Al0.75Ga0.25N/Al0.375Ga0.625N on AlN(0001)
functional: HSE06 + SOC
conduction band offset Ec(Al0.375Ga0.625N) − Ec(Al0.75Ga0.25N): -0.513 eV
computed energy gap of Al0.75Ga0.25N: 5.042 eV
computed energy gap of Al0.375Ga0.625N: 4.133 eV

Al0.125Ga0.875As/In0.125Ga0.875As0.625P0.375 on Al0.125Ga0.875As(001)
functional: HSE06 + SOC
conduction band offset Ec(In0.125Ga0.875As0.625P0.375) − Ec(Al0.125Ga0.875As): 0.001 eV
valence band offset Ev(Al0.125Ga0.875As) − Ev(In0.125Ga0.875As0.625P0.375): 0.044 eV
computed energy gap of Al0.125Ga0.875As: 1.436 eV
computed energy gap of In0.125Ga0.875As0.625P0.375: 1.481 eV

Ga0.25Al0.75P–aluminum phosphide heterointerface, strained to Al0.625Ga0.375P (110)
functional: HSE06 + SOC
conduction band offset Ec(AlP) − Ec(Al0.75Ga0.25P): -0.148 eV
valence band offset Ev(Al0.75Ga0.25P) − Ev(AlP): 0.145 eV
computed energy gap of Ga0.25Al0.75P: 2.234 eV
computed energy gap of AlP: 2.232 eV

β-Ga1.75In0.25O3–β-Ga1.5In0.5O3 heterointerface, strained to β-Ga1.5In0.5O3 (001)
functional: a dielectric-dependent hybrid + SOC
conduction band offset Ec(β-Ga1.5In0.5O3) − Ec(β-Ga1.75In0.25O3): -0.068 eV
computed energy gap of β-Ga1.75In0.25O3: 4.500 eV
computed energy gap of β-Ga1.5In0.5O3: 4.404 eV

Al0.625Ga0.375As/AlAs0.8125P0.1875 on GaAs(001)
functional: HSE06 + SOC
conduction band offset Ec(AlAs0.8125P0.1875) − Ec(Al0.625Ga0.375As): -0.290 eV
valence band offset Ev(Al0.625Ga0.375As) − Ev(AlAs0.8125P0.1875): 0.294 eV
computed energy gap of Al0.625Ga0.375As: 1.955 eV
computed energy gap of AlAs0.8125P0.1875: 1.959 eV

SrHf0.75Ti0.25O3/SrSn0.5Ge0.5O3 on SrHf0.75Ti0.25O3(001)
functional: a dielectric-dependent hybrid + SOC
remark: this method failed a lab check: barrier for electrons
conduction band offset Ec(SrSn0.5Ge0.5O3) − Ec(SrHf0.75Ti0.25O3): -1.629 eV

Ba0.5Sr0.5Hf0.5Ti0.5O3–sodium tantalate heterointerface, strained to AgNbO3 (001)
functional: a dielectric-dependent hybrid + SOC
remark: this method failed a lab check: barrier for electrons
conduction band offset Ec(NaTaO3) − Ec(Ba0.5Sr0.5Hf0.5Ti0.5O3): -0.318 eV

Ge0.5Si0.5–Ge0.8125Si0.1875 heterointerface, strained to Ge0.5Si0.5 (001)
functional: HSE06 + SOC
conduction band offset Ec(Si0.1875Ge0.8125) − Ec(Si0.5Ge0.5): 0.173 eV
valence band offset Ev(Si0.5Ge0.5) − Ev(Si0.1875Ge0.8125): -0.328 eV
computed energy gap of Ge0.5Si0.5: 0.968 eV
computed energy gap of Ge0.8125Si0.1875: 0.812 eV

β-Al0.25In0.5Ga1.25O3/β-In0.25Ga1.75O3 on β-Al0.25In0.5Ga1.25O3(010)
functional: a dielectric-dependent hybrid + SOC
conduction band offset Ec(β-In0.25Ga1.75O3) − Ec(β-Al0.25In0.5Ga1.25O3): 0.005 eV
computed energy gap of β-Al0.25In0.5Ga1.25O3: 4.544 eV
computed energy gap of β-In0.25Ga1.75O3: 4.652 eV

In0.125Ga0.875As0.5625P0.4375–In0.6875Al0.0625Ga0.25P heterointerface, strained to GaAs (001)
functional: HSE06 + SOC
conduction band offset Ec(In0.6875Al0.0625Ga0.25P) − Ec(In0.125Ga0.875As0.5625P0.4375): -0.050 eV
valence band offset Ev(In0.125Ga0.875As0.5625P0.4375) − Ev(In0.6875Al0.0625Ga0.25P): 0.270 eV
computed energy gap of In0.125Ga0.875As0.5625P0.4375: 1.559 eV
computed energy gap of In0.6875Al0.0625Ga0.25P: 1.779 eV

indium arsenide–Ga0.3125Al0.6875Sb heterointerface, strained to Al0.375Ga0.625Sb (001)
functional: HSE06 + SOC
conduction band offset Ec(Al0.6875Ga0.3125Sb) − Ec(InAs): 1.421 eV
valence band offset Ev(InAs) − Ev(Al0.6875Ga0.3125Sb): -0.289 eV
computed energy gap of InAs: 0.232 eV
computed energy gap of Ga0.3125Al0.6875Sb: 1.364 eV

GaAs0.8125Sb0.1875/In0.125Al0.25Ga0.625As0.8125Sb0.1875 on AlP0.5625Sb0.4375(001)
functional: HSE06 + SOC
conduction band offset Ec(In0.125Al0.25Ga0.625As0.8125Sb0.1875) − Ec(GaAs0.8125Sb0.1875): 0.156 eV
valence band offset Ev(GaAs0.8125Sb0.1875) − Ev(In0.125Al0.25Ga0.625As0.8125Sb0.1875): 0.111 eV
computed energy gap of GaAs0.8125Sb0.1875: 0.865 eV
computed energy gap of In0.125Al0.25Ga0.625As0.8125Sb0.1875: 1.131 eV

Mg0.9375Hg0.0625Se–Cd0.6875Zn0.3125Se heterointerface, strained to InP (001)
functional: HSE06 + SOC
conduction band offset Ec(Zn0.3125Cd0.6875Se) − Ec(Hg0.0625Mg0.9375Se): -0.861 eV
valence band offset Ev(Hg0.0625Mg0.9375Se) − Ev(Zn0.3125Cd0.6875Se): -0.712 eV
computed energy gap of Mg0.9375Hg0.0625Se: 3.130 eV
computed energy gap of Cd0.6875Zn0.3125Se: 1.556 eV

indium phosphide–Ga0.5625In0.4375As heterointerface, strained to InP (110)
functional: HSE06 + SOC
conduction band offset Ec(In0.4375Ga0.5625As) − Ec(InP): -0.323 eV
valence band offset Ev(InP) − Ev(In0.4375Ga0.5625As): -0.460 eV
computed energy gap of InP: 1.384 eV
computed energy gap of Ga0.5625In0.4375As: 0.601 eV

cadmium telluride–Cd0.3125Hg0.6875Te heterointerface, strained to CdTe (110)
functional: HSE06 + SOC
conduction band offset Ec(Hg0.6875Cd0.3125Te) − Ec(CdTe): -0.825 eV
valence band offset Ev(CdTe) − Ev(Hg0.6875Cd0.3125Te): -0.335 eV
computed energy gap of CdTe: 1.266 eV
computed energy gap of Cd0.3125Hg0.6875Te: 0.107 eV

Al0.25In0.75As–Al0.1875In0.8125P heterointerface, strained to InP (001)
functional: HSE06 + SOC
conduction band offset Ec(In0.8125Al0.1875P) − Ec(In0.75Al0.25As): 0.372 eV
valence band offset Ev(In0.75Al0.25As) − Ev(In0.8125Al0.1875P): 0.425 eV
computed energy gap of Al0.25In0.75As: 0.878 eV
computed energy gap of Al0.1875In0.8125P: 1.676 eV

Al0.3125Ga0.6875As0.3125P0.6875–GaP0.875As0.125 heterointerface, strained to GaP (001)
functional: HSE06 + SOC
conduction band offset Ec(GaAs0.125P0.875) − Ec(Al0.3125Ga0.6875As0.3125P0.6875): 0.168 eV
valence band offset Ev(Al0.3125Ga0.6875As0.3125P0.6875) − Ev(GaAs0.125P0.875): -0.029 eV
computed energy gap of Al0.3125Ga0.6875As0.3125P0.6875: 1.956 eV
computed energy gap of GaP0.875As0.125: 2.095 eV

Al0.5625Ga0.4375As0.6875P0.3125–aluminum arsenide heterointerface, strained to GaAs (001)
functional: HSE06 + SOC
conduction band offset Ec(AlAs) − Ec(Al0.5625Ga0.4375As0.6875P0.3125): -0.075 eV
valence band offset Ev(Al0.5625Ga0.4375As0.6875P0.3125) − Ev(AlAs): 0.156 eV
computed energy gap of Al0.5625Ga0.4375As0.6875P0.3125: 1.890 eV
computed energy gap of AlAs: 1.971 eV

silicon–Ge0.21875Si0.78125 heterointerface, strained to Si (001)
functional: HSE06 + SOC
conduction band offset Ec(Si0.78125Ge0.21875) − Ec(Si): 0.064 eV
valence band offset Ev(Si) − Ev(Si0.78125Ge0.21875): -0.231 eV
computed energy gap of Si: 1.123 eV
computed energy gap of Ge0.21875Si0.78125: 0.956 eV

GaP0.375As0.625–Ga0.3125Al0.6875As heterointerface, strained to GaAs (110)
functional: HSE06 + SOC
conduction band offset Ec(Al0.6875Ga0.3125As) − Ec(GaAs0.625P0.375): 0.132 eV
valence band offset Ev(GaAs0.625P0.375) − Ev(Al0.6875Ga0.3125As): 0.270 eV
computed energy gap of GaP0.375As0.625: 1.548 eV
computed energy gap of Ga0.3125Al0.6875As: 1.950 eV

gallium arsenide–AlP0.75As0.25 heterointerface, strained to GaAs (110)
functional: HSE06 + SOC
conduction band offset Ec(AlAs0.25P0.75) − Ec(GaAs): -0.133 eV
valence band offset Ev(GaAs) − Ev(AlAs0.25P0.75): 0.812 eV
computed energy gap of GaAs: 1.304 eV
computed energy gap of AlP0.75As0.25: 1.983 eV

indium phosphide–InP0.375As0.625 heterointerface, strained to InP (001)
functional: HSE06 + SOC
conduction band offset Ec(InAs0.625P0.375) − Ec(InP): -0.294 eV
valence band offset Ev(InP) − Ev(InAs0.625P0.375): -0.393 eV
computed energy gap of InP: 1.384 eV
computed energy gap of InP0.375As0.625: 0.697 eV

Ca0.5Sr0.5TiO3–lanthanum aluminate heterointerface, strained to BiAlO3 (001)
functional: a dielectric-dependent hybrid + SOC
remark: this method failed a lab check: barrier for electrons
conduction band offset Ec(LaAlO3) − Ec(Sr0.5Ca0.5TiO3): 1.743 eV

InP/In0.25Ga0.75As on InP(110)
functional: HSE06 + SOC
conduction band offset Ec(In0.25Ga0.75As) − Ec(InP): -0.332 eV
valence band offset Ev(InP) − Ev(In0.25Ga0.75As): -0.520 eV
computed energy gap of InP: 1.384 eV
computed energy gap of In0.25Ga0.75As: 0.532 eV